Computed values

detailed balance with unit sticking on rev-vdW-DF2 run on NCCHO_ads on copper (111) (remark: this method missed its lab check on binding energies) finished: log10(kd/s⁻¹) for desorption at 200 °C = 9.8, log10(kd/s⁻¹) for desorption at 300 °C = 11.0, log10(kd/s⁻¹) for desorption at 400 °C = 11.8
detailed balance with unit sticking on r2SCAN+rVV10//rev-vdW-DF2 run on SiCl4 on Si-terminated hexagonal MoSi2(10-11) (remark: the same calculation in rev-vdW-DF2 missed its lab check on binding energies) finished: log10(kd/s⁻¹) for desorption at 200 °C = 11.7, log10(kd/s⁻¹) for desorption at 300 °C = 12.3, log10(kd/s⁻¹) for desorption at 400 °C = 12.7
detailed balance with unit sticking on RPBE//rev-vdW-DF2 run on SiH2Cl2 adsorbed on Mo(110) (remark: the same calculation in rev-vdW-DF2 missed its lab check on binding energies; some starts fell apart, so it may be short-lived) finished: log10(kd/s⁻¹) for desorption at 200 °C = -0.8, log10(kd/s⁻¹) for desorption at 300 °C = 2.2, log10(kd/s⁻¹) for desorption at 400 °C = 4.3
detailed balance with unit sticking on RPBE//rev-vdW-DF2 run on O3_ads on ruthenium (10-15) (remark: the same calculation in rev-vdW-DF2 missed its lab check on binding energies; some starts fell apart, so it may be short-lived) finished: log10(kd/s⁻¹) for desorption at 200 °C = -19.0, log10(kd/s⁻¹) for desorption at 300 °C = -13.0, log10(kd/s⁻¹) for desorption at 400 °C = -8.7
detailed balance with unit sticking on RPBE//rev-vdW-DF2 run on CH3NH2_ads on iridium (111) (remark: the same calculation in rev-vdW-DF2 missed its lab check on binding energies) finished: log10(kd/s⁻¹) for desorption at 200 °C = 10.0, log10(kd/s⁻¹) for desorption at 300 °C = 11.2, log10(kd/s⁻¹) for desorption at 400 °C = 11.9
detailed balance with unit sticking on optB88-vdW//rev-vdW-DF2 run on adsorbed PF3 on Si-terminated CoSi2(111) (remark: the same calculation in rev-vdW-DF2 missed its lab check on binding energies) finished: log10(kd/s⁻¹) for desorption at 200 °C = 5.4, log10(kd/s⁻¹) for desorption at 300 °C = 7.4, log10(kd/s⁻¹) for desorption at 400 °C = 8.7
detailed balance with unit sticking on optB88-vdW//rev-vdW-DF2 run on atomic F adsorbed on Si-terminated Mo5Si3(110) (remark: the same calculation in rev-vdW-DF2 missed its lab check on binding energies) finished: log10(kd/s⁻¹) for desorption at 200 °C = -38.4, log10(kd/s⁻¹) for desorption at 300 °C = -29.2, log10(kd/s⁻¹) for desorption at 400 °C = -22.7
detailed balance with unit sticking on r2SCAN+rVV10//rev-vdW-DF2 run on Al(CH3)2Br adsorbate on γ-phase TiAl(110) with Al termination (remark: the same calculation in rev-vdW-DF2 missed its lab check on binding energies; the slab's lower magnetic state isn't used) finished: log10(kd/s⁻¹) for desorption at 200 °C = 2.4, log10(kd/s⁻¹) for desorption at 300 °C = 5.1, log10(kd/s⁻¹) for desorption at 400 °C = 6.9